{"compound": "Sc4GeTe4", "space_group": "C2/m, monoclinic", "method": "PBEsol", "density of states N(E) averaged over approximately EF ± 0.2 eV [states/eV per atom]": 0.169}
{"compound": "Pd6InBi2", "system": "thin film exposing the (10-10) face, thickness t ≈ 13 Å (ordered-cell indices)", "method": "r²SCAN", "density of states N(E) averaged over approximately EF ± 0.2 eV [states/eV per atom]": 0.320}
{"compound": "Ta4TiC5(010) slab", "space_group": "Immm, orthorhombic", "system": "8.8-Å-thick slab", "method": "GAM", "density of states N(E) averaged over approximately EF ± 0.2 eV [states/eV per atom]": 0.323}
{"compound": "ScPdP", "space_group": "P-62m, hexagonal", "method": "PBEsol", "density of states N(E) averaged over approximately EF ± 0.2 eV [states/eV per atom]": 0.214, "modulus of rigidity (Hill average) [GPa]": 76.04, "E_VRH [GPa]": 195.4, "second-order elastic constant C11 [GPa]": 247.1, "second-order elastic constant C12 [GPa]": 100.3, "second-order elastic constant C13 [GPa]": 109.6}
{"compound": "ScTeSe4", "space_group": "C2/m, monoclinic", "system": "two-dimensional structure, 2 monolayers", "method": "LDA", "density of states N(E) averaged over approximately EF ± 0.2 eV [states/eV per atom]": 0.576}
{"compound": "FeB2(10-10) slab", "space_group": "P6_3/mmc, hexagonal", "system": "4.8-Å-thick slab", "method": "r²SCAN", "density of states N(E) averaged over approximately EF ± 0.2 eV [states/eV per atom]": 0.236, "spin polarisation of the electronic states near the Fermi level [%]": -15.25, "largest local magnetic moment (spin contribution) [Bohr magnetons]": 1.212}
{"compound": "PdSnSe2(11-20) slab", "space_group": "R-3m, rhombohedral", "system": "3.9-Å-thick slab", "method": "PBEsol", "density of states N(E) averaged over approximately EF ± 0.2 eV [states/eV per atom]": 0.491}
{"compound": "MoRu6", "space_group": "C2/m, monoclinic", "method": "PBEsol", "density of states N(E) averaged over approximately EF ± 0.2 eV [states/eV per atom]": 1.059}
{"compound": "Ba2GaSn6(110) slab", "space_group": "Fm-3m, cubic", "system": "10.8-Å-thick slab", "method": "HSE06", "density of states N(E) averaged over approximately EF ± 0.2 eV [states/eV per atom]": 0.507}
{"compound": "HfMoAs(10-10) slab", "space_group": "P-62m, hexagonal", "system": "6.1-Å-thick slab", "method": "WC", "density of states N(E) averaged over approximately EF ± 0.2 eV [states/eV per atom]": 0.750}
{"compound": "MgRuNiAl", "space_group": "F-43m", "system": "(110) surface, 16.8 Å film", "method": "HSE06", "remark": "doubtful", "density of states N(E) averaged over approximately EF ± 0.2 eV [states/eV per atom]": 0.363}
{"compound": "ordered Hf0.5Ti1.5P", "space_group": "I4mm, tetragonal", "method": "PBEsol", "density of states N(E) averaged over approximately EF ± 0.2 eV [states/eV per atom]": 0.544, "modulus of rigidity (Hill average) [GPa]": 90.43, "E_VRH [GPa]": 229.7, "second-order elastic constant C11 [GPa]": 242.3, "second-order elastic constant C12 [GPa]": 143.2, "second-order elastic constant C13 [GPa]": 98.59}
{"compound": "La2PtPd(11-20) slab", "space_group": "R-3m, rhombohedral", "system": "8.4-Å-thick slab", "method": "rMS-RPBEl", "density of states N(E) averaged over approximately EF ± 0.2 eV [states/eV per atom]": 0.708}
{"compound": "CrCo2", "space_group": "Cmcm, orthorhombic", "method": "HSE06", "density of states N(E) averaged over approximately EF ± 0.2 eV [states/eV per atom]": 0.635}
{"compound": "MgRh2", "system": "thin film exposing the (10-10) face, thickness ≈ 13 Å, Cd substituted for the outermost Mg", "method": "r²SCAN", "density of states N(E) averaged over approximately EF ± 0.2 eV [states/eV per atom]": 0.819}
{"compound": "CdSb2(0001) slab", "space_group": "P-3m1, trigonal", "system": "21.9-Å-thick slab", "method": "HSE06", "density of states N(E) averaged over approximately EF ± 0.2 eV [states/eV per atom]": 0.480}